DFT results

The (11-20) face of trigonal CdZn3Se3Te in P3m1, No. 156 (d_slab = 8.2 Å) was studied in HISS, where its calculated energy band gap equals 2.83 eV.

Within HSE06, As substituting for Si in GdIr2Si2 in I4/mmm (1 in 10) (remark: not the ground state) is found to have a DOS within ~0.4 eV of EF of 0.250 states/eV per atom, a spin polarisation near the Fermi level of 5.14 %, a total spin magnetic moment of the cell of 35.84 Bohr magnetons and a maximum site-projected spin moment of 7.111 Bohr magnetons.

Within HSE06, the (110) surface of HoAsO4 in I41/amd (5.0 Å film) is found to have a calculated energy band gap of 5.32 eV.

Au_Ge (4-fold site) in titanite-type CaGe2O5 in C2/c, No. 15 (substituted fraction x = 1/8) was studied in DD-RSH-CAM, where its calculated width of the largest electronic gap close to EF equals 2.760 eV, its calculated gap between the highest occupied and lowest unoccupied levels equals 2.760 eV, its total spin magnetic moment of the cell equals 1 Bohr magnetons and its maximum site-projected spin moment equals 0.208 Bohr magnetons.

Within PBEsol+DMFT, triclinic Zr2NbVN4 in P1, No. 1 is found to have a maximum long-time d-shell magnetic moment in the paramagnetic phase of 0.477 Bohr magnetons, a largest instantaneous d-shell moment m_inst of 1.794 Bohr magnetons and a m*/m_band of 1.475.

A sheet of orthorhombic PdF4 (palladium(IV) fluoride) in Cmce, No. 64 (3-layer) was studied in r2SCAN+D3(BJ), where its workfunction equals 9.59 eV.

P_C in tetragonal YbNi2B2C (ytterbium nickel borocarbide) in I4/mmm, No. 139 (substituted fraction x = 1/5) was studied in PBEsol, where its DOS within ~0.4 eV of EF equals 1.611 states/eV per atom.

tetragonal Pt3Ag5 in P4/mmm, No. 123 was studied in PET-OMAD-S (machine-learned potential), where its atomic volume equals 15.9 Å^3/atom.

Within r2SCAN, O_P (3-fold site) in hexagonal VNiP in P-62m, No. 189 (substituted fraction x = 1/9) is found to have a DOS within ~0.4 eV of EF of 0.885 states/eV per atom.

Within PBEsol, hexagonal TiNbGe in P-62m, No. 189 (remark: without LO-TO splitting) is found to have a highest-frequency Γ mode without LO–TO splitting of 346 cm-1.

monoclinic ScTaO4 (scandium orthotantalate) in P2/m, No. 10 was studied in HISS+SOC, where its photon energy at which the absorption coefficient reaches 10 μm⁻¹ equals 6.416 eV, its reflectance R at λ = 589 nm equals 10.93 %, its refractive index at 589 nm equals 1.988, its k at 589 nm equals 0.000, its refractive index at 193 nm equals 2.760 and its k at 193 nm equals 0.151.

Within PBEsol+DMFT, the (110) face of tetragonal MgNiN in P4/mmm, No. 123 (d_slab = 8.8 Å) is found to have a maximum long-time d-shell magnetic moment in the paramagnetic phase of 0.240 Bohr magnetons, a largest instantaneous d-shell moment m_inst of 1.058 Bohr magnetons and a m*/m_band of 1.666.

The (001) face of orthorhombic Ta8Pt in Fmmm, No. 69 (d_slab = 13.6 Å) was studied in HSE03, where its workfunction equals 4.79 eV.

Within r2SCAN+D3(BJ), monoclinic ZrVTe4 in P2/m, No. 10 is found to have a spin polarisation near the Fermi level of 44.25 % and a maximum site-projected spin moment of 1.833 Bohr magnetons.

rhombohedral CsCrSe2 in R3m, No. 160 was studied in r2SCANh, where its calculated energy band gap equals 1.86 eV.

Within HSE06, neutral V_Hg in cubic CsRbHgTe in F-43m, No. 216 (calculated in a cell of 32 atoms) is found to have a calculated width of the largest electronic gap close to EF of 2.472 eV and a calculated gap between the highest occupied and lowest unoccupied levels of 2.472 eV.

O_F in cubic perovskite potassium iron trifluoride (4.17% O doping) was studied in r2SCAN, where its unit-cell edge length a equals 4.095 Å, its mean distance between the dopant and its 2 nearest neighbours equals 1.879 Å and its relative change in volume per atom equals 0.404 %.

Within r2SCAN+D4, monoclinic Cd6Zn2S2AsSe5 in Pm, No. 6 (two solute atoms near each other) (remark: doubtful) is found to have a total spin magnetic moment of the cell of 0.222 Bohr magnetons and a maximum site-projected spin moment of 0.059 Bohr magnetons.

Within PBEsol, Sr substituting for Ca (8-fold site) in Ca4MgAg5 in P4/mmm (1 in 16) is found to have a DOS within ~0.4 eV of EF of 0.555 states/eV per atom.

monoclinic NiCu2Sn4 in C2/m, No. 12 was studied in r2SCAN+rVV10, where its DOS within ~0.2 eV of EF equals 0.316 states/eV per atom.

Within PBEsol, neutral V_Si (next to 4 Ga, 1 Si and 5 W) in tetragonal W2GaSi3 in P4mm, No. 99 (calculated in a cell of 24 atoms) is found to have a DOS within ~0.4 eV of EF of 0.481 states/eV per atom.

Within PBEsol, monoclinic Co2Pt3Ni4 in C2/m, No. 12 is found to have an atomic volume of 12.1 Å^3/atom.

Within HSE06, neutral Li_i in orthorhombic MgCd6Te7 in Imm2, No. 44 (calculated in a cell of 28 atoms) is found to have a calculated width of the largest electronic gap close to EF of 1.539 eV and a calculated gap between the highest occupied and lowest unoccupied levels of 0.000 eV.

Within optPBE-vdW, a neutral Al vacancy (site 1 of 6) in BaCa3Al8 in Cm (36-atom cell) is found to have a DOS within ~0.4 eV of EF of 0.511 states/eV per atom.

orthorhombic In2SeS in Pmn2_1, No. 31 was studied in HSE06+D3, where its calculated energy band gap equals 1.52 eV.

Within r2SCAN, trigonal MgCd2SSe2 in P3m1, No. 156 is found to have a calculated energy band gap of 0.74 eV.

Within PBEsol, Sb substituting for S (site 1 of 3) in Zn8S3Se4Te in Pm (1 in 6) (remark: doubtful) is found to have a total spin magnetic moment of the cell of 0.334 Bohr magnetons and a maximum site-projected spin moment of 0.073 Bohr magnetons.

Within r2SCAN, neutral V_Mg in cubic MgRhNiIn in F-43m, No. 216 (calculated in a cell of 32 atoms) is found to have an average outward displacement of the defect's nearest neighbors of -0.010 Å and a greatest distance moved by any host atom of 0.045 Å.

The (010) face of orthorhombic MnRhP in Pnma, No. 62 (d_slab = 5.4 Å) was studied in PBEsol, where its specific surface energy equals 2.03 J/m2.

Within HSE06, a sheet of monoclinic SnGeIn4Te8 in C2/m, No. 12 (2-layer) (remark: doubtful: the cells may differ in a second way, such as a distortion that only some of them made, so their differences needn't come from the stated change) is found to have a calculated energy band gap of 0.39 eV.

Within PBEsol+D3(BJ), the (010) face of orthorhombic KH2N in P2_12_12, No. 18 (d_slab = 10.5 Å) is found to have an ionization potential (IP) of 3.05 eV.

A neutral P-on-Al antisite (site 1 of 6) in Al3NP2 in P3m1 (48-atom cell) was studied in HSE06, where its calculated width of the largest electronic gap close to EF equals 0.229 eV and its calculated gap between the highest occupied and lowest unoccupied levels equals 0.000 eV.